According to r²SCAN+rVV10, Rb2Te5 (space group C2/m) has a vibrational free energy F_vib at T = 50 K of 12 meV atom⁻¹, a vibrational free energy F_vib at T = 100 K of 2 meV atom⁻¹, a vibrational free energy F_vib at T = 200 K of -35 meV atom⁻¹, a vibrational free energy F_vib at T = 298 K of -83 meV atom⁻¹, a vibrational free energy F_vib at T = 600 K of -277 meV atom⁻¹ and a vibrational free energy F_vib at T = 1000 K of -594 meV atom⁻¹.

According to r²SCAN+rVV10, Ba2Sn3S8 (space group C2/m) has a vibrational free energy F_vib at T = 50 K of 33 meV atom⁻¹, a vibrational free energy F_vib at T = 100 K of 29 meV atom⁻¹, a vibrational free energy F_vib at T = 200 K of 10 meV atom⁻¹, a vibrational free energy F_vib at T = 298 K of -20 meV atom⁻¹, a vibrational free energy F_vib at T = 600 K of -153 meV atom⁻¹ and a vibrational free energy F_vib at T = 1000 K of -389 meV atom⁻¹.

At the r²SCAN+rVV10 level, ordered Sb2Se1.5S1.5 (space group Pmc2_1) shows a vibrational free energy F_vib at T = 50 K of 25 meV atom⁻¹, a vibrational free energy F_vib at T = 100 K of 19 meV atom⁻¹, a vibrational free energy F_vib at T = 200 K of -6 meV atom⁻¹, a vibrational free energy F_vib at T = 298 K of -41 meV atom⁻¹, a vibrational free energy F_vib at T = 600 K of -195 meV atom⁻¹ and a vibrational free energy F_vib at T = 1000 K of -458 meV atom⁻¹.

According to r2SCAN, EuCO3 (space group Pnma) has a vibrational free energy F_vib at T = 50 K of 94 meV atom⁻¹, a vibrational free energy F_vib at T = 100 K of 92 meV atom⁻¹, a vibrational free energy F_vib at T = 200 K of 80 meV atom⁻¹, a vibrational free energy F_vib at T = 298 K of 62 meV atom⁻¹, a vibrational free energy F_vib at T = 600 K of -27 meV atom⁻¹ and a vibrational free energy F_vib at T = 1000 K of -194 meV atom⁻¹.

At the r2SCAN level, KH3F4 (space group R-3c) shows a vibrational free energy F_vib at T = 50 K of 132 meV atom⁻¹, a vibrational free energy F_vib at T = 100 K of 129 meV atom⁻¹, a vibrational free energy F_vib at T = 200 K of 115 meV atom⁻¹, a vibrational free energy F_vib at T = 298 K of 94 meV atom⁻¹, a vibrational free energy F_vib at T = 600 K of 1 meV atom⁻¹ and a vibrational free energy F_vib at T = 1000 K of -170 meV atom⁻¹.

According to r2SCAN, MoCoB (space group Pnma) has a vibrational free energy F_vib at T = 50 K of 62 meV atom⁻¹, a vibrational free energy F_vib at T = 100 K of 61 meV atom⁻¹, a vibrational free energy F_vib at T = 200 K of 54 meV atom⁻¹, a vibrational free energy F_vib at T = 298 K of 38 meV atom⁻¹, a vibrational free energy F_vib at T = 600 K of -46 meV atom⁻¹ and a vibrational free energy F_vib at T = 1000 K of -215 meV atom⁻¹.

At the r2SCAN level, MgInAlO4 (space group P4_122) shows a vibrational free energy F_vib at T = 50 K of 76 meV atom⁻¹, a vibrational free energy F_vib at T = 100 K of 75 meV atom⁻¹, a vibrational free energy F_vib at T = 200 K of 69 meV atom⁻¹, a vibrational free energy F_vib at T = 298 K of 57 meV atom⁻¹, a vibrational free energy F_vib at T = 600 K of -16 meV atom⁻¹ and a vibrational free energy F_vib at T = 1000 K of -166 meV atom⁻¹.

According to r2SCAN, ScRuSi (space group P-62m) has a vibrational free energy F_vib at T = 50 K of 46 meV atom⁻¹, a vibrational free energy F_vib at T = 100 K of 45 meV atom⁻¹, a vibrational free energy F_vib at T = 200 K of 34 meV atom⁻¹, a vibrational free energy F_vib at T = 298 K of 13 meV atom⁻¹, a vibrational free energy F_vib at T = 600 K of -90 meV atom⁻¹ and a vibrational free energy F_vib at T = 1000 K of -284 meV atom⁻¹.

According to r2SCAN, zinc orthosilicate-II has a vibrational free energy F_vib at T = 50 K of 79 meV atom⁻¹, a vibrational free energy F_vib at T = 100 K of 77 meV atom⁻¹, a vibrational free energy F_vib at T = 200 K of 69 meV atom⁻¹, a vibrational free energy F_vib at T = 298 K of 54 meV atom⁻¹, a vibrational free energy F_vib at T = 600 K of -26 meV atom⁻¹ and a vibrational free energy F_vib at T = 1000 K of -186 meV atom⁻¹.

According to r2SCAN, Sr2Zn2O2TeS (space group P3m1) has a vibrational free energy F_vib at T = 50 K of 37 meV atom⁻¹, a vibrational free energy F_vib at T = 100 K of 33 meV atom⁻¹, a vibrational free energy F_vib at T = 200 K of 15 meV atom⁻¹, a vibrational free energy F_vib at T = 298 K of -13 meV atom⁻¹, a vibrational free energy F_vib at T = 600 K of -142 meV atom⁻¹ and a vibrational free energy F_vib at T = 1000 K of -371 meV atom⁻¹.

At the r²SCAN+U level, BaFe3(PO4)3 (space group Imma) shows a vibrational free energy F_vib at T = 50 K of 85 meV atom⁻¹, a vibrational free energy F_vib at T = 100 K of 84 meV atom⁻¹, a vibrational free energy F_vib at T = 200 K of 76 meV atom⁻¹, a vibrational free energy F_vib at T = 298 K of 61 meV atom⁻¹, a vibrational free energy F_vib at T = 600 K of -15 meV atom⁻¹ and a vibrational free energy F_vib at T = 1000 K of -170 meV atom⁻¹.

At the r2SCAN level, GaAl2As3 (space group Cc) shows a vibrational free energy F_vib at T = 50 K of 41 meV atom⁻¹, a vibrational free energy F_vib at T = 100 K of 38 meV atom⁻¹, a vibrational free energy F_vib at T = 200 K of 23 meV atom⁻¹, a vibrational free energy F_vib at T = 298 K of -2 meV atom⁻¹, a vibrational free energy F_vib at T = 600 K of -120 meV atom⁻¹ and a vibrational free energy F_vib at T = 1000 K of -334 meV atom⁻¹.

At the r2SCAN level, YBiO4 (space group P2/c) shows a vibrational free energy F_vib at T = 50 K of 60 meV atom⁻¹, a vibrational free energy F_vib at T = 100 K of 58 meV atom⁻¹, a vibrational free energy F_vib at T = 200 K of 48 meV atom⁻¹, a vibrational free energy F_vib at T = 298 K of 30 meV atom⁻¹, a vibrational free energy F_vib at T = 600 K of -63 meV atom⁻¹ and a vibrational free energy F_vib at T = 1000 K of -243 meV atom⁻¹.

According to r2SCAN, ZnGaPS (space group R3m) has a vibrational free energy F_vib at T = 50 K of 43 meV atom⁻¹, a vibrational free energy F_vib at T = 100 K of 40 meV atom⁻¹, a vibrational free energy F_vib at T = 200 K of 26 meV atom⁻¹, a vibrational free energy F_vib at T = 298 K of 2 meV atom⁻¹, a vibrational free energy F_vib at T = 600 K of -113 meV atom⁻¹ and a vibrational free energy F_vib at T = 1000 K of -322 meV atom⁻¹.

According to r2SCAN, L12 NbZn3 (space group Pm-3m) has a vibrational free energy F_vib at T = 50 K of 31 meV atom⁻¹, a vibrational free energy F_vib at T = 100 K of 27 meV atom⁻¹, a vibrational free energy F_vib at T = 200 K of 10 meV atom⁻¹, a vibrational free energy F_vib at T = 298 K of -19 meV atom⁻¹, a vibrational free energy F_vib at T = 600 K of -149 meV atom⁻¹ and a vibrational free energy F_vib at T = 1000 K of -382 meV atom⁻¹.

According to r2SCAN, Lu3ScO6 (space group R-3) has a vibrational free energy F_vib at T = 50 K of 61 meV atom⁻¹, a vibrational free energy F_vib at T = 100 K of 59 meV atom⁻¹, a vibrational free energy F_vib at T = 200 K of 50 meV atom⁻¹, a vibrational free energy F_vib at T = 298 K of 32 meV atom⁻¹, a vibrational free energy F_vib at T = 600 K of -58 meV atom⁻¹ and a vibrational free energy F_vib at T = 1000 K of -234 meV atom⁻¹.

According to r2SCAN, phosgenite (lead carbonate chloride) has a vibrational free energy F_vib at T = 50 K of 64 meV atom⁻¹, a vibrational free energy F_vib at T = 100 K of 58 meV atom⁻¹, a vibrational free energy F_vib at T = 200 K of 37 meV atom⁻¹, a vibrational free energy F_vib at T = 298 K of 7 meV atom⁻¹, a vibrational free energy F_vib at T = 600 K of -120 meV atom⁻¹ and a vibrational free energy F_vib at T = 1000 K of -344 meV atom⁻¹.

At the r2SCAN level, BaSi4O9 (space group P-6c2) shows a vibrational free energy F_vib at T = 50 K of 96 meV atom⁻¹, a vibrational free energy F_vib at T = 100 K of 95 meV atom⁻¹, a vibrational free energy F_vib at T = 200 K of 89 meV atom⁻¹, a vibrational free energy F_vib at T = 298 K of 77 meV atom⁻¹, a vibrational free energy F_vib at T = 600 K of 10 meV atom⁻¹ and a vibrational free energy F_vib at T = 1000 K of -130 meV atom⁻¹.

At the r2SCAN level, CaZrN2 (space group R-3m) shows a vibrational free energy F_vib at T = 50 K of 62 meV atom⁻¹, a vibrational free energy F_vib at T = 100 K of 61 meV atom⁻¹, a vibrational free energy F_vib at T = 200 K of 53 meV atom⁻¹, a vibrational free energy F_vib at T = 298 K of 38 meV atom⁻¹, a vibrational free energy F_vib at T = 600 K of -46 meV atom⁻¹ and a vibrational free energy F_vib at T = 1000 K of -215 meV atom⁻¹.

According to r2SCAN, Cs3(B12H12)Br (space group R-3m) has a vibrational free energy F_vib at T = 50 K of 168 meV atom⁻¹, a vibrational free energy F_vib at T = 100 K of 165 meV atom⁻¹, a vibrational free energy F_vib at T = 200 K of 157 meV atom⁻¹, a vibrational free energy F_vib at T = 298 K of 145 meV atom⁻¹, a vibrational free energy F_vib at T = 600 K of 87 meV atom⁻¹ and a vibrational free energy F_vib at T = 1000 K of -32 meV atom⁻¹.

At the r²SCAN+U level, Y2Cr2O7 (space group I4_1/a) shows a vibrational free energy F_vib at T = 50 K of 66 meV atom⁻¹, a vibrational free energy F_vib at T = 100 K of 65 meV atom⁻¹, a vibrational free energy F_vib at T = 200 K of 56 meV atom⁻¹, a vibrational free energy F_vib at T = 298 K of 40 meV atom⁻¹, a vibrational free energy F_vib at T = 600 K of -45 meV atom⁻¹ and a vibrational free energy F_vib at T = 1000 K of -213 meV atom⁻¹.

At the r2SCAN level, LaAsO3 (space group P21/m) shows a vibrational free energy F_vib at T = 50 K of 58 meV atom⁻¹, a vibrational free energy F_vib at T = 100 K of 56 meV atom⁻¹, a vibrational free energy F_vib at T = 200 K of 44 meV atom⁻¹, a vibrational free energy F_vib at T = 298 K of 23 meV atom⁻¹, a vibrational free energy F_vib at T = 600 K of -77 meV atom⁻¹ and a vibrational free energy F_vib at T = 1000 K of -267 meV atom⁻¹.

According to r²SCAN+U, CoPtF6 (space group R-3) has a vibrational free energy F_vib at T = 50 K of 56 meV atom⁻¹, a vibrational free energy F_vib at T = 100 K of 54 meV atom⁻¹, a vibrational free energy F_vib at T = 200 K of 43 meV atom⁻¹, a vibrational free energy F_vib at T = 298 K of 23 meV atom⁻¹, a vibrational free energy F_vib at T = 600 K of -75 meV atom⁻¹ and a vibrational free energy F_vib at T = 1000 K of -262 meV atom⁻¹.

According to r2SCAN, α-MgPd3 (space group I4/mmm) has a vibrational free energy F_vib at T = 50 K of 29 meV atom⁻¹, a vibrational free energy F_vib at T = 100 K of 25 meV atom⁻¹, a vibrational free energy F_vib at T = 200 K of 5 meV atom⁻¹, a vibrational free energy F_vib at T = 298 K of -26 meV atom⁻¹, a vibrational free energy F_vib at T = 600 K of -165 meV atom⁻¹ and a vibrational free energy F_vib at T = 1000 K of -407 meV atom⁻¹.

At the r2SCAN level, Sr3Mg2Cu2As4 (space group P-3m1) shows a vibrational free energy F_vib at T = 50 K of 28 meV atom⁻¹, a vibrational free energy F_vib at T = 100 K of 24 meV atom⁻¹, a vibrational free energy F_vib at T = 200 K of 3 meV atom⁻¹, a vibrational free energy F_vib at T = 298 K of -29 meV atom⁻¹, a vibrational free energy F_vib at T = 600 K of -169 meV atom⁻¹ and a vibrational free energy F_vib at T = 1000 K of -415 meV atom⁻¹.

At the r2SCAN level, Sr2CuO2F2 (space group I4/mmm) shows a vibrational free energy F_vib at T = 50 K of 45 meV atom⁻¹, a vibrational free energy F_vib at T = 100 K of 44 meV atom⁻¹, a vibrational free energy F_vib at T = 200 K of 32 meV atom⁻¹, a vibrational free energy F_vib at T = 298 K of 10 meV atom⁻¹, a vibrational free energy F_vib at T = 600 K of -96 meV atom⁻¹ and a vibrational free energy F_vib at T = 1000 K of -295 meV atom⁻¹.

According to r2SCAN, Sr2V2O7 (space group P-1) has a vibrational free energy F_vib at T = 50 K of 68 meV atom⁻¹, a vibrational free energy F_vib at T = 100 K of 66 meV atom⁻¹, a vibrational free energy F_vib at T = 200 K of 55 meV atom⁻¹, a vibrational free energy F_vib at T = 298 K of 36 meV atom⁻¹, a vibrational free energy F_vib at T = 600 K of -56 meV atom⁻¹ and a vibrational free energy F_vib at T = 1000 K of -234 meV atom⁻¹.

At the r2SCAN level, In2SnO5 (space group Pnma) shows a vibrational free energy F_vib at T = 50 K of 62 meV atom⁻¹, a vibrational free energy F_vib at T = 100 K of 60 meV atom⁻¹, a vibrational free energy F_vib at T = 200 K of 49 meV atom⁻¹, a vibrational free energy F_vib at T = 298 K of 30 meV atom⁻¹, a vibrational free energy F_vib at T = 600 K of -63 meV atom⁻¹ and a vibrational free energy F_vib at T = 1000 K of -244 meV atom⁻¹.

At the r2SCAN level, Y3AlVS7 (space group P6_3) shows a vibrational free energy F_vib at T = 50 K of 41 meV atom⁻¹, a vibrational free energy F_vib at T = 100 K of 39 meV atom⁻¹, a vibrational free energy F_vib at T = 200 K of 25 meV atom⁻¹, a vibrational free energy F_vib at T = 298 K of 1 meV atom⁻¹, a vibrational free energy F_vib at T = 600 K of -113 meV atom⁻¹ and a vibrational free energy F_vib at T = 1000 K of -323 meV atom⁻¹.

According to r2SCAN, Cu3TaTeSe2S (space group Cm) has a vibrational free energy F_vib at T = 50 K of 29 meV atom⁻¹, a vibrational free energy F_vib at T = 100 K of 24 meV atom⁻¹, a vibrational free energy F_vib at T = 200 K of 2 meV atom⁻¹, a vibrational free energy F_vib at T = 298 K of -30 meV atom⁻¹, a vibrational free energy F_vib at T = 600 K of -173 meV atom⁻¹ and a vibrational free energy F_vib at T = 1000 K of -421 meV atom⁻¹.

According to r2SCAN, spinel CuRh2S4 (space group Fd-3m) has a vibrational free energy F_vib at T = 50 K of 43 meV atom⁻¹, a vibrational free energy F_vib at T = 100 K of 41 meV atom⁻¹, a vibrational free energy F_vib at T = 200 K of 28 meV atom⁻¹, a vibrational free energy F_vib at T = 298 K of 6 meV atom⁻¹, a vibrational free energy F_vib at T = 600 K of -104 meV atom⁻¹ and a vibrational free energy F_vib at T = 1000 K of -308 meV atom⁻¹.

According to r²SCAN+U, MnSnO4 (space group I-4m2) has a vibrational free energy F_vib at T = 50 K of 72 meV atom⁻¹, a vibrational free energy F_vib at T = 100 K of 70 meV atom⁻¹, a vibrational free energy F_vib at T = 200 K of 63 meV atom⁻¹, a vibrational free energy F_vib at T = 298 K of 48 meV atom⁻¹, a vibrational free energy F_vib at T = 600 K of -32 meV atom⁻¹ and a vibrational free energy F_vib at T = 1000 K of -193 meV atom⁻¹.